First-principles data

- amorphous SiO₂ sandwiched between TiN(001) electrodes with 1.7 additional O atoms/nm², O atom (bonded to 1 Si at 1.63 Å and 1 Ti at 1.89 Å with an angle of 103°; 3.0 Å from the defect's centre; 2.1 Å into the amorphous SiO2 from the electrode's outer plane) at C on O's site (2.7 Å into the amorphous SiO2 from the electrode's outer plane) in a stack: r²SCAN ΔSCF (remark: atoms' shifts narrowly missed their lab check; one small model of the interface; atoms move off their sites; the oxide's binding energies are probably too high) core-level O 1s binding energy (from the Fermi level, calibrated to one measured line) 530.38 eV
- beta-Ga₂O₃ (010) (clean surface), surface O atom (bonded to 2 Ga; level with the surface's top heavy atom; one of 8 alike): PBEsol ΔSCF on r²SCAN+rVV10 geometries (remark: its lab check passed, but had no case like this; the surface is metastable, as it has a lower form) core-level O 1s binding energy (from the vacuum level, calibrated to one measured line) 535.62 eV, core-level O 1s binding-energy shift (relative to the substrate's own line) -0.80 eV
- amorphous SiO₂ with a surface Si-CH₃ density of 4.1 nm⁻², surface O atom (bonded to 2 Si, and to Al of the adsorbate; 2.3 Å below the adsorbate-free surface's top heavy atom) beside intact adsorbed AlMe2(OiPr), surface coverage 0.69 nm⁻²: r²SCAN ΔSCF on r²SCAN+rVV10 geometries (remark: its lab check passed, but had no case like this; one small patch, and a learned potential made the glass) core-level O 1s binding energy (from the vacuum level of the adsorbate-free surface, calibrated to one measured line) 537.28 eV, core-level O 1s binding-energy shift (relative to the substrate's own line) -0.06 eV, initial-state part of the O 1s shift (relative to the substrate's own line) 0.11 eV, final-state (screening) part of the O 1s shift (relative to the substrate's own line) -0.17 eV
- clean W(110), O atom (bonded to 3 W of the surface; one of 4 alike) of reacted RuO4 (split into Ru (on W) and 4 × O (on W)), surface coverage 0.88 nm⁻²: r²SCAN ΔSCF on r²SCAN+rVV10 geometries (remark: its lab check passed, but had no case like this; other products may be lower) core-level O 1s binding energy (from the Fermi level, calibrated to one measured line) 530.42 eV